When CoGaMnPt (F-43m) is calculated with PBEsol, the density of states within about 0.2 eV of the Fermi energy is 0.242 states/eV per atom, the ⟨v_F⟩ is 6.975 10⁵ m/s, the spin polarisation in the vicinity of the Fermi level is 79.46 %, the arithmetic mean of the Voigt and Reuss shear moduli is 70.99 GPa, the Young's modulus (Voigt–Reuss–Hill average) is 191.0 GPa and the C11 is 252.3 GPa. When a (11-20)-oriented surface of IrSrZn2 (R-3m) (8.6-Å-thick slab) is calculated with PBEsol, the density of states within about 0.2 eV of the Fermi energy is 0.419 states/eV per atom. When a (10-10)-oriented surface of AuCu5 (P-62m) (7.8-Å-thick slab) is calculated with r2SCAN (remark: doubtful), the density of states within about 0.2 eV of the Fermi energy is 0.404 states/eV per atom. When a (001)-oriented surface of InSn (Pmmn) (6.7-Å-thick slab) is calculated with HISS, the density of states within about 0.2 eV of the Fermi energy is 0.310 states/eV per atom. When Nb2Au (P4/nmm) is calculated with r2SCAN, the density of states within about 0.2 eV of the Fermi energy is 0.773 states/eV per atom. When PdNi5 (P-62m) is calculated with PBEsol, the density of states within about 0.2 eV of the Fermi energy is 1.958 states/eV per atom, the spin polarisation in the vicinity of the Fermi level is -83.74 %, the arithmetic mean of the Voigt and Reuss shear moduli is 73.84 GPa, the Young's modulus (Voigt–Reuss–Hill average) is 199.2 GPa, the C11 is 332.7 GPa and the C12 is 172.7 GPa. We ran r2SCAN on a (110)-oriented surface of Au2BaInSn (P4/nmm) (4.9-Å-thick slab) and found that its density of states within about 0.2 eV of the Fermi energy is 0.639 states/eV per atom. We ran HSE06 on B2Ni3Pd (Fmm2) and found that its density of states within about 0.2 eV of the Fermi energy is 0.374 states/eV per atom. We ran r2SCAN on a (10-10)-oriented surface of Cu5Mg (R32) (6.5-Å-thick slab) and found that its density of states within about 0.2 eV of the Fermi energy is 0.362 states/eV per atom. We ran HSE06 on a (101)-oriented surface of FeTa5 (P4/mmm) (6.0-Å-thick slab) and found that its density of states within about 0.2 eV of the Fermi energy is 0.687 states/eV per atom, its spin polarisation in the vicinity of the Fermi level is -7.89 % and its maximum local spin moment is 2.868 Bohr magnetons. We ran r²SCAN+SOC on Nb5Te (Cmmm) and found that its density of states within about 0.2 eV of the Fermi energy is 0.638 states/eV per atom. We ran rMS-RPBEl on a (010)-oriented surface of NbPdSi (Pnma) (9.4-Å-thick slab) and found that its density of states within about 0.2 eV of the Fermi energy is 0.725 states/eV per atom. We ran r2SCAN on a (001)-oriented surface of InSr3Zn (Cmcm) (11.3-Å-thick slab) and found that its density of states within about 0.2 eV of the Fermi energy is 0.567 states/eV per atom. When the (100) surface of LaAu3Al3 (Pmmn) (8.8 Å film) is calculated with HSE06, the density of states within about 0.2 eV of the Fermi energy is 0.357 states/eV per atom. We ran PBEsol on a (101)-oriented slab of Al2Rh3W (t_film ≈ 11 Å, surface ∥ parent {301}_tet, Co replacing the outermost Al) and found that its density of states within about 0.2 eV of the Fermi energy is 0.699 states/eV per atom, its spin polarisation in the vicinity of the Fermi level is -20.29 % and its maximum local spin moment is 2.071 Bohr magnetons. When Au5Ta (P-62m) is calculated with r2SCAN, the density of states within about 0.2 eV of the Fermi energy is 0.349 states/eV per atom. When the (100) surface of ScCuB (Cmcm) (3.4 Å film) is calculated with r2SCAN, the density of states within about 0.2 eV of the Fermi energy is 0.974 states/eV per atom. When a (110)-oriented surface of AlAuTa2 (P4mm) (6.0-Å-thick slab) is calculated with TASK (remark: doubtful), the density of states within about 0.2 eV of the Fermi energy is 0.511 states/eV per atom. When a (010)-oriented surface of Hf2S3 (C2/m) (10.6-Å-thick slab) is calculated with HSE06, the density of states within about 0.2 eV of the Fermi energy is 0.355 states/eV per atom. When a (001) film of TiTa2Ge6 (about 14 Å thick ({0001} on the underlying hexagonal axes), with Mo for the outermost Ta) is calculated with HSE06, the density of states within about 0.2 eV of the Fermi energy is 0.480 states/eV per atom. We ran PBEsol on a (001)-oriented surface of Ni2Si4Ti3 (C2/m) (20.4-Å-thick slab) and found that its density of states within about 0.2 eV of the Fermi energy is 0.533 states/eV per atom. We ran PBEsol on the (100) surface of SrMgPtGa2 (Imm2) (4.4 Å film) (remark: doubtful) and found that its density of states within about 0.2 eV of the Fermi energy is 0.620 states/eV per atom. We ran HSE06 on a (10-11)-oriented surface of Au2Ca4Ge (R-3m) (12.9-Å-thick slab) and found that its density of states within about 0.2 eV of the Fermi energy is 0.363 states/eV per atom. When a (110)-oriented surface of Ga2Ta3Zr (Fmm2) (6.7-Å-thick slab) is calculated with HISS, the density of states within about 0.2 eV of the Fermi energy is 0.527 states/eV per atom.